KGdTe2 (R-3m) was studied in r2SCAN+rVV10, where its energy separation to the next valence band of the same spin equals 0.00 eV. La4Ga2C (I4/mmm) was studied in r²SCAN, where its interband ε_2 at 0.5 eV equals 22, its interband ε_2 at 0.75 eV equals 26, its interband ε_2 at 1 eV equals 29, its interband ε_2 at 1.25 eV equals 27, its interband ε_2 at 1.5 eV equals 30 and its interband ε_2 at 2 eV equals 23. Within r2SCAN+U, Na2NiF4 (Pbca, no. 61) is found to have a cell volume per atom of 12.3 Å3/atom. Y3CS2 (C2/m) was studied in r²SCAN, where its minimum Y–C interatomic distance equals 2.53 Å and its minimum Y–S interatomic distance equals 2.70 Å. CaScHf2N4 (Imma, no. 74) was studied in r²SCAN, where its reflectivity (450 nm) equals 20 %, its reflectivity (550 nm) equals 9 %, its reflectivity (633 nm) equals 2 % and its reflectivity (650 nm) equals 3 %. C16H8F4I2N2O2 (P-1, no. 2) was studied in r2SCAN+rVV10, where its calculated direct band gap with SOC equals 1.89 eV. Within r²SCAN, MnCr2Se4 (Fd-3m, no. 227) is found to have an electric field gradient (EFG) V_zz at manganese nuclei of 0.00 ×10²¹ V/m², an electric field gradient (EFG) V_zz at chromium nuclei of -0.94 ×10²¹ V/m², an electric field gradient asymmetry η at the chromium nucleus of 0.00, a Cr NQCC (absolute value) of 3.39 MHz, a highest ν_NQR(Cr) of 1.70 MHz and an electric field gradient (EFG) V_zz at selenium nuclei of 1.72 ×10²¹ V/m². Within r2SCAN+rVV10, C6H22BiCl6N3O (P-1, no. 2) is found to have an average QTAIM charge of N of -1.12 e, an average QTAIM charge of H of 0.27 e, an average QTAIM charge of Bi of 1.74 e, an average QTAIM charge of C of 0.19 e, an average QTAIM charge of O of -1.22 e and an average QTAIM charge of Cl of -0.69 e. Within r²SCAN, EuYAl6(BO3)8 (C2) is found to have a depth of the other spin channel's band edge below the valence band maximum of 0.04 eV and an opposite-spin conduction band edge above the CBM of 3.89 eV. Within r²SCAN, SrAg2GeS4 (I222) is found to have a ΔE(VB1–VB2) of 1.74 eV. tetragonal potassium copper fluoride (I4/mcm, no. 140) was studied in r²SCAN, where its electron band mass equals 3.20 m_0. Within r²SCAN, K3AcU2O9 (P-3m1, no. 164) is found to have a calculated VBM–CBM gap of 2.11 eV.